Computed values

compound	symmetry	theory	remark	result
RhMo₂Ta₃	P4/mmm	r²SCAN	-	calculated energy band gap 0.00 eV
Heusler FeCo2In	Fm-3m	r2SCAN+rVV10	-	enthalpy of formation 0.01 eV/atom
AlGa₂NSb₂	I4̄m2	PBEsol	-	frequency of the lowest Γ-point optical mode (negative values denote imaginary frequencies) -224.7 cm-1
TiSrSi₂O₇	Cmcm	LDA	doubtful: it includes the strain energy of another functional's geometry	enthalpy of formation -3.24 eV/atom
HfY₃Mg₂	P4/mmm	PBEsol	-	enthalpy of formation -0.01 eV/atom
In₇P₅As₂	R3m	HSE03	-	calculated energy band gap 0.72 eV
Cs3K3TeS2Se3	R3	r²SCAN	-	electron effective mass 0.45 m0
MoTa₂N₃	R32	HISS	-	frequency of the lowest Γ-point optical mode (negative values denote imaginary frequencies) 183.4 cm-1